First-principles data

1. Ba₂GeS₄ (P2₁/m): r2SCAN+rVV10 n-type DOS effective mass 1.3 m₀, N_C (300 K) 3.9e+19 cm⁻³, energy separation between the two lowest conduction bands 0.18 eV, hole mass 0.76 m₀, hole DOS mass m_dh 1.8 m₀, hole effective density of states (Nv) at room temperature 6.2e+19 cm⁻³